DFT-r2SCAN gives Cu₂GaBTe₃Se (P1) a conduction-band effective mass of 0.23 m_e.

DFT-PBEsol predicts that AuIn₄AlTe₈ (P4̄2m) has a conduction-band effective mass of 0.07 m_e.

LAK predicts that Pb₂HfOS₃ (Immm) has a conduction-band effective mass of 0.27 m_e.

DFT-HSE06 predicts that BiGaF₆ (R3̄) (remark: doubtful) has a conduction-band effective mass of 0.69 m_e.

mBJ gives Ba₃SnTi₂O₉ (P3̄m1) a conduction-band effective mass of 1.76 m_e.

vdW-DF2 predicts that BaCdOPo (P6₃mc) has a conduction-band effective mass of 0.08 m_e.

DFT-r2SCAN gives Ag₂Pb₂Se₃ (C2/m) a conduction-band effective mass of 0.20 m_e.

TASK gives BeZnS₂ (P4̄m2) a conduction-band effective mass of 0.41 m_e.

DFT-r2SCAN gives Pb₆S₅Se (P3̄m1) (remark: doubtful) a conduction-band effective mass of 0.17 m_e.

DFT-r2SCAN gives SrZnSbH (P3m1) a conduction-band effective mass of 0.25 m_e.

DFT-r2SCAN predicts that Ag3NO3S (R3c) has a conduction-band effective mass of 0.64 m_e.

PBEsol+SOC predicts that ordered AlP₀.₂₅As₀.₇₅ (P4̄m2) has a conduction-band effective mass of 0.30 m_e.

DFT-PBEsol predicts that ordered Rb₂S₀.₅Te₀.₅ (R3̄m) has a conduction-band effective mass of 0.31 m_e.

DFT (LDA) predicts that ordered ZnS₀.₆Te₀.₄ (I4̄m2) has a conduction-band effective mass of 0.12 m_e.

MS-PBEl predicts that Bi₂InTe₃SeCl (Cm) has a conduction-band effective mass of 0.23 m_e.

mTASK predicts that RbInO2 (R3m) has a conduction-band effective mass of 0.38 m_e.

r2SCAN+rVV10 gives HgCd₄SSe₄ (R3m) a conduction-band effective mass of 0.06 m_e.

DFT-HSE06 gives SrNa₂SiTe₄ (I4̄2m) a conduction-band effective mass of 0.37 m_e.

DFT-PBEsol predicts that MgHgC₄N₄S₄ (I4̄) has a conduction-band effective mass of 2.05 m_e.

LMBJ gives BaB₂HfO₆ (R3̄) a conduction-band effective mass of 1.90 m_e.

MGGAC predicts that Ba₃STe₂ (P3̄m1) has a conduction-band effective mass of 0.42 m_e.

DFT-r2SCAN predicts that Cd₅ZnS₂Te₄ (P3m1) has a conduction-band effective mass of 0.11 m_e.

DFT-r2SCAN gives Cu2Ga2SO3 (Cm) a conduction-band effective mass of 0.43 m_e.

DFT (LDA) gives SrCaMgSe₃ (C2/c) a conduction-band effective mass of 0.19 m_e.

GAM gives KAg₃TiSe₄ (P4̄3m) a conduction-band effective mass of 0.47 m_e.

DFT-r2SCAN gives Rb₂TeSOF₄ (Cm) a conduction-band effective mass of 0.95 m_e.

DFT-r2SCAN gives CsRbCdZnF₆ (F4̄3m) a conduction-band effective mass of 0.44 m_e.

DFT-PBEsol gives TlPbBr3 (R3c) a conduction-band effective mass of 0.79 m_e.

DFT-r2SCAN predicts that Cs₂Ge₂TeSeS₄ (P1) has a conduction-band effective mass of 0.93 m_e.

PBEsol+D3(BJ) predicts that CsNaMg2AsP (Imm2) has a conduction-band effective mass of 0.17 m_e.

DFT-r2SCAN gives Ga5PSb4 (I-4) a conduction-band effective mass of 0.04 m_e.

DFT-PBEsol gives CsLi₂TaS₄ (I4̄2m) a conduction-band effective mass of 1.39 m_e.